First-principles data

At the rev-vdW-DF2 level, the elementary step (CH3)3CNH2* ⟶ CH3C(CH2)(CH3)NH2* + H* on an Ir(111) surface precovered with hexafluoroacetylacetonate at 1.9 nm⁻² (1.61 nm² cell, hfac: hexafluoroacetylacetonate) shows a d(C–H) at the transition state for the bond being cleaved of 1.52 Å, a magnitude of the imaginary vibrational wavenumber at the saddle point, slab kept rigid of 793 cm^-1, a net adsorbate charge at the transition state from Bader analysis of 0.41 e and a ZPE correction to E_a,fwd of -0.12 eV.
According to r²SCAN on r²SCAN+rVV10 geometries, an O atom (bonded to C and Si, and to Ta of the surface; O-C 1.43 Å, O-Si 1.84 Å, O-surface Ta 2.21 Å; one of 2 alike) of intact adsorbed Si(OEt)4 on bare cubic TaN(100), distorted (coverage 0.65 per nm²) (remark: the thin slab distorts; the surface is metastable, as it has a lower form; the hole is probably overscreened in this small cell) has a Bader charge of O with the core hole (hole charge included) of -0.81 e and an adsorbate Bader electron gain in the core-hole state (overstates charge transfer) of 0.42.
At the PBEsol + Landauer transport level, Mo substituting for Ni at the (011) twin boundary in MnP-type NiSi (1.51 solute atoms per nm²) (remark: the same calculation in r2SCAN missed its lab check on pure metals' clean boundaries; may not be converged) shows a ΔRA relative to the clean boundary of 0.13 fΩ m², a specific resistance of 1.91 fΩ m², an average reflection probability R of 52.2 % and a Landauer–Büttiker conductance per unit area of 0.2727 ×10¹⁵ S/m².
At the r²SCAN on HSE06 geometries level, the Y_Zr-Ta_Zr associate in m-zirconium(IV) oxide (charge -1, spin 1/2, about C1 symmetry, nucleus: Ta with 7 O at 2.01 to 2.24 Å, part of the defect and with the most spin) shows a site spin magnetisation (Voronoi-cell integration) of 0.586 electrons.
According to DD-RSH-CAM, a Li_Ga center in GaAl7N8 (Cm) (chemically ordered alloy) has an emission bandwidth at 300 K for electron capture by a center of charge -1 of 0.65 eV.
At the B2GP-PLYP-D3(BJ)//ωB97X-D3(BJ) level, the gas-phase ion-pair formation e⁻ + AsH2(NiPr2) → AsH2⁻ + NiPr2⁺ (rearranged) + e⁻ (remark: not checked against measurements) shows a thermochemical onset at 0 K of 5.65 eV.
At the PBEsol on HSE06 geometries level, the Ti_Hf-Al_Hf associate in m-hafnium(IV) oxide (charge 0, spin 1/2, about C1 symmetry, nucleus: Ti with 7 O at 1.89 to 2.31 Å, part of the defect, 2.24 Å from the atom with the most spin) (remark: not checked against measurements; a lower, rearranged state exists) shows a ⁴⁷Ti quadrupolar coupling constant of 39.5 MHz.
At the r²SCAN with half a core hole level, an O atom (of a hydroxyl; neighbours Zn at 2.04 Å (which has 4 O), In at 2.17 Å (6 O), In at 2.24 Å (5 O); H at 0.979 Å; 0.98 Å from the defect) at interstitial H (charge +1; as a hydroxyl; nearest metals Zn at 2.5 Å, In at 2.5 Å, In at 2.7 Å, In at 2.7 Å and In at 2.8 Å) in In-Zn-O in the amorphous phase (In:Zn at. ratio 1:2) (remark: such values missed their lab check; a learned potential made the glass) shows an oxygen K-edge absorption threshold shift ΔE relative to the same atom in the absence of the defect of 2.34 eV and an O K-edge NEXAFS centroid shift referenced to the same atom without the defect of 1.59 eV.
At the HISS level, interstitial H next to interstitial O in beta-Ga2O3 (C2/m) (net spin 0 μB at charge +1 and 1 μB at charge 0) (remark: one charge is never the lowest (negative U)) shows a total mass-weighted distortion ΔQ (+1/0) of 5.17 amu^½ Å and a maximum atomic displacement between charge states +1 and 0 of 0.68 Å.
At the LAK on r²SCAN geometries level, an O atom (bonded to 2 Ga and 1 Zn; 2.91 Å from the defect) at an O vacancy (charge +2; the missing O was bonded to 3 Ga; nearest metals Ga at 1.8 Å, Ga at 2.2 Å, Ga at 2.5 Å, Zn at 2.9 Å and Zn at 3.8 Å) in Ga-Zn-O in the amorphous phase (Ga:Zn at. ratio 1:1) (remark: such values missed their lab check; a learned potential made the glass; includes a lasting rearrangement of the glass) shows a ¹⁷O NMR quadrupolar coupling parameter C_Q of 3.42 MHz.
At the rev-vdW-DF2 level, an ordered monolayer of the carboxylic acid C19H38O2 (R-COOH → RCOO* + ½ H2, R = octadecyl) on bare (111)-oriented platinum surface (packing density 3.75 molecules/nm², 1 per supercell) (remark: this kind of calculation missed its lab check; such changes were mostly too negative) shows a Φ_coated − Φ_uncoated of -1.83 eV.
According to PBEsol on rescaled r²SCAN geometries, a free-standing 0.69 nm thick (100) film of Al2Sc (Fd-3m) (7 atomic layers, both faces Al-terminated) (remark: the relaxation wasn't fully converged; functionals differ widely on its moments) has a maximum magnetic moment per atomic site of 0.00 Bohr magnetons.
At the rev-vdW-DF2 level, Al(dmap)I2 adsorbed on Al-terminated NiAl(100) (dmap: 1-dimethylamino-2-propoxide) (remark: some starts fell apart, so it may be short-lived) shows a ΔE_ZPE upon adsorption of -0.03 eV, a net QTAIM charge on the adsorbate of -1.55 e, an adsorption-induced work function change at a coverage of one adsorbate per 1.49 nm² of -0.41 eV and a top harmonic vibrational frequency of the adsorbed species of 3024 cm^-1.
At the RPBE ΔSCF on r²SCAN+rVV10 geometries level, a surface Pd atom (bonded to 9 Pd, and to O of the adsorbate; level with the adsorbate-free surface's top heavy atom; one of 6 alike) beside reacted O3 (split into O2 (on Pd) and O (on Pd)) on bare Pd(111) (coverage 0.95 per nm²) (remark: other products may be lower) shows a Pd 3d5/2 binding energy (referenced to the Fermi level, calibrated to one measured line) of 335.45 eV and a ΔE_B(Pd 3d5/2) relative to the substrate line of 0.36 eV.
At the ωB97M-V/SMD//B3LYP-D4 level, the third transition state in the aqueous cleavage of the B-N bond of B(NH2)(OH)-NHB(NH2)2 (a cluster model of boron nitride) by water (helped by H3PO4) (3 further explicit waters, etchant at 1 mol/L, associative path; at this point: H transfer) shows a bond order (Wiberg) of the B–N linkage to the departing fragment of 0.70, an IAO atomic charge at the B centre of 0.85 e and an intrinsic atomic orbital (IAO) charge of the departing nitrogen of -0.81 e.
According to r²SCAN+rVV10 on rev-vdW-DF2 geometries, an ordered monolayer of the silanetriol C11H27NO3Si (O-H* + R-Si(OH)3 → O-Si(OH)2R* + H2O, R = 11-aminoundecyl) on hydroxyl-covered (0001) plane of α-phase Al2O3 with 15.3 × 10¹⁴ bridging OH groups per cm² (remark: not checked against measurements; the silanes aren't cross-linked; a small difference, which magnifies errors) has a ΔE_rxn per additional molecule for a coverage change from 3.41 to 5.11 nm⁻² (exothermic if negative) of -0.1 eV.
According to DD-r²SCAN, a Hf_Al center in wurtzite aluminium nitride (total magnetic moment 1 μB for q = 0 and 2 μB for q = -1) (remark: the spin is unsure; such values missed their lab check) has a structural relaxation energy of the q = 0 state from the atomic positions of the q = -1 state of 1.00 eV, a dimensionless Huang–Rhys coupling constant S for the defect relaxing in charge state 0 from its charge -1 geometry of 26, a ħΩ (charge 0, 0/-1 configuration coordinate) of 33 meV, a structural relaxation energy of the q = -1 state from the atomic positions of the q = 0 state of 0.86 eV, a dimensionless Huang–Rhys coupling constant S for the defect relaxing in charge state -1 from its charge 0 geometry of 22 and a ħΩ (charge -1, 0/-1 configuration coordinate) of 33 meV.
According to r²SCAN on HSE06 geometries, a Re_Zn center in zincite (zinc monoxide) (charge +2, spin 3/2, about Cs symmetry, nucleus: Zn with 4 O at 1.94 to 1.99 Å, 3.55 Å from the atom with the most spin, mean of 2 alike) (remark: the isotropic part lacks core polarization) has an isotropic hyperfine coupling constant of ⁶⁷Zn of 11.0 MHz and an axial hyperfine parameter b(⁶⁷Zn) (where A∥ = a + 2b) of 0.56 MHz.
At the DD-PBE0 on HSE06 geometries level, the N_O-La_Hf associate in HfZrO4 (hafnium zirconate) (Pc) (polar orthorhombic phase, Hf and Zr in alternate (001) planes, charge +1, spin 1/2, on the O site with 2 Hf and 2 Zr at a mean 2.19 Å, about C1 symmetry, nucleus: Zr with 7 O at 2.00 to 2.38 Å and 1 N at 2.15 Å, 2.15 Å from the atom with the most spin) (remark: this charge is never the stable one; the isotropic part lacks core polarization) shows a ⁹¹Zr anisotropic hyperfine coupling constant b (A∥ = a + 2b) of -0.48 MHz.
At the r²SCAN ΔSCF on r²SCAN+rVV10 geometries level, an Al atom (in C2H6Al; bonded to 2 C, and to 2 Al of the surface) of the adsorbed product of the step AlHMe2 → AlMe2* + H* on bare Al(111) (coverage 0.91 per nm²) (remark: its lab check passed, but had no case like this; the product may have lower forms) shows an Al 2p3/2 binding energy (referenced to the Fermi level, calibrated to one measured line) of 72.33 eV, a ΔE_B(Al 2p3/2) relative to the substrate line of -0.32 eV, an initial-state component of the Al 2p3/2 binding energy shift with respect to the substrate line of -0.65 eV and a core-hole screening contribution to the Al 2p3/2 BE shift relative to the substrate signal of 0.33 eV.
At the r²SCAN-D4/SMD//B3LYP-D4 level, the breaking of the Ti-O bond in a cluster model of TiO2, Ti(OH)3-OTi(OH)3, on reaction with OH⁻ in the aqueous phase (reactants plus 2 explicit H2O, etchant conc. 1 M, hydrolysis route) (remark: this method missed its lab check; includes the metal's uptake of water; the metal may hold too few waters; forms with a further bridge, which can be much lower, were left out) shows a Gibbs free energy of the reactant complex relative to the separated reactants at 25 °C of -59.1 kJ mol⁻¹, a ΔG‡ (Ti–O cleavage, 25 °C, vs. separated reactants) of -14.9 kJ mol⁻¹ and a relative Gibbs energy of the post-reaction complex (25 °C, separated reactants as zero) of -29.7 kJ mol⁻¹.
According to LAK on r²SCAN geometries, an In atom (bonded to 5 O; 3.69 Å from the defect) at an O vacancy holding one H (charge +1; as H on metal; the missing O was bonded to 3 In; nearest metals In at 1.9 Å, In at 2.0 Å, In at 2.1 Å, In at 3.6 Å and In at 3.7 Å) in In-Zn-O in the amorphous phase (In:Zn at. ratio 5:1) (remark: such values missed their lab check, which had only other elements; a learned potential made the glass) has a QCC C_Q for In-115 of 230 MHz.
At the HSE06-D3(BJ)//r²SCAN+rVV10 with a ωB97M-V cluster correction level, the etch step (*C)2(*CH)CH + Cl(g) → (*C)2(*CH)C• + HCl(g) (Cl• taking H) on diamond(100)-(2×1):H, one H on each dimer atom (cell area 1.01 nm²) (remark: r2SCAN+rVV10 missed its lab check on barriers; no saddle was found; semilocal DFT tends to lower or remove radicals' barriers; the gas has taken charge in one state, which semilocal DFT tends to put too low) shows an activation energy E_a, referenced to the adsorbed state of 0.70 eV.
At the r2SCAN meta-GGA level, layered hexagonal phase of Al0.67Sc0.33N with an yttrium cation fraction of 16.7%, constrained to stay flat (epitaxial constraint: wurtzite-phase (0001), biaxial strain +2%, single quasirandom configuration, Al24Sc16Y8N48) (remark: not checked against measurements) shows a unit-cell edge length a of 3.472 Å and a lattice constant c of 4.573 Å.
At the r²SCAN on r²SCAN+rVV10 geometries level, a C atom (in a molecule with no bond to the surface; bonded to 2 H, C and Ga; one of 3 alike) of intact adsorbed GaEt3 on adsorbate-free (111) surface of CoSi2 with Si/Co/Si as its top three atomic layers (θ = 0.91 nm⁻²) (remark: at best metastable, as a reacted form is lower; a charge-transfer final state, so the main line may lie higher) shows a Bader charge of C with the core hole (hole charge included) of -1.15 e and an adsorbate Bader electron gain in the core-hole state (overstates charge transfer) of 0.43.
According to rev-vdW-DF2, CHOH on Al/Ru-terminated RuAl(110) has a d_min(C–Ru), adsorbate C to surface Ru of 2.02 Å, a d_min(C–Al), adsorbate C to surface Al of 2.43 Å, a d_min(O–Al), adsorbate O to surface Al of 1.98 Å, a C–H bond length in the adsorbate of 1.10 Å, a C–O bond length in the adsorbate of 1.55 Å and an O–H bond length in the adsorbate of 0.98 Å.
According to PBE0-D3(BJ)/SMD//B3LYP-D4, acid hydrolysis of the Al–O bond in the Al2O3 cluster model AlF2(H2O)-OAl(OH)2(H2O) by aqueous H3O⁺ (reactants plus 3 explicit H2O, etchant conc. 1 M, hydrolysis route) (remark: this method missed its lab check; the metal has fewer neighbors than in many solids, so may react far more easily than its film; the metal may hold too few waters; ωB97M-V's barriers on metals are below measured ones; forms with a further bridge, which can be much lower, were left out) has an overall free-energy barrier ΔG‡ (25 °C, largest climb from the reactants or any earlier minimum) of 34.7 kJ mol⁻¹ and a log₁₀(k_TST/s⁻¹) per bond (25 °C, [etchant] = 1 M) of 6.7.
According to RPBE//r²SCAN+rVV10, the ligand transfer F* + Al(CH3)3 → CH3* + AlF(CH3)2, which hands CH3 to a top La atom (originally bonded to 9 F; already with 2 CH3 in place of as many F) on LaF3(0001) (cell area 1.33 nm²) (remark: r2SCAN+rVV10 missed its lab check on barriers; a higher saddle may lie on the way; the barrier may be largely the molecule's release from another site) has an activation energy E_a, referenced to the adsorbed state of 1.69 eV, an E_TS relative to the separated reactants of 1.52 eV and an energy barrier of the back reaction from the adsorbed products of 0.56 eV.
At the rev-vdW-DF2//r²SCAN+rVV10 level, the clean Ru(10-10) surface after uptake of 2.2 N atoms/nm² (cell area 0.92 nm²) (remark: r2SCAN+rVV10 missed its lab check on level shifts; r2SCAN+rVV10's magnetism here may be an artefact) shows a work function Φ of 5.31 eV and a ΔΦ relative to the unmodified surface of 0.30 eV.
According to PBE0-D3(BJ)/SMD//B3LYP-D4 with 12 explicit outer waters, the H⁺-coupled one-electron reduction of aqueous [VO2F3]²⁻ to [VOF3(OH)]²⁻ (remark: the method's mean absolute error on like measurements is 0.19 V) has a standard electrode potential relative to the standard hydrogen electrode (SHE) of 0.84 V.
At the r²SCAN ΔSCF on r²SCAN+rVV10 geometries level, an O atom (bonded to H and C; donating an H bond to N) of intact adsorbed acetylacetone (enol) on bare GaN(10-10) (coverage 1.01 per nm²) (remark: its lab check passed, but had no case like this; at best metastable, as a reacted form is lower) shows an O 1s binding energy (referenced to the vacuum level of the adsorbate-free surface, calibrated to one measured line) of 536.55 eV.
At the binary-encounter-Bethe (BEB) theory on Hartree-Fock orbitals with an ωB97M-V threshold level, gaseous RhCl2(NH2) (name: amidodichlororhodium) (remark: not checked against measurements; a ground state's spin is unsure) shows a total electron impact ionisation cross-section at 10 eV of 0.0709 Å².